a-SiC:H with 42 at.% H (modeled as Si40C44H60), reaction Si-H + NH3 → Si-NH2 + H2 of one molecule with one Si-H bond, at one 1.49 Å Si–H bond selected for a low transition-state energy, attacked Si coordinated by 1 H and 3 C, leaving H by 1 Si | rev-vdW-DF2 on r2SCAN+rVV10 geometries (remark: not checked against measurements; the glass is a bond-switching model) | energy of the pre-reaction complex relative to the gas-phase molecule and the bare glass: -0.30 eV
hydrogenated a-SiCN containing 39 atom % H (Si36N22C28H54 supercell), reaction Si-H + CH3OH → Si-OCH3 + H2 of one molecule with one Si-H bond, attack at Si with 1 H, 1 N and 2 C nearest neighbors, breaking a typical 1.5 Å bond to H, itself attached to 1 Si | PBE0-D3(BJ) on r2SCAN+rVV10 geometries (remark: not checked against measurements; the glass is a bond-switching model) | energy of the pre-reaction complex relative to the gas-phase molecule and the bare glass: -0.58 eV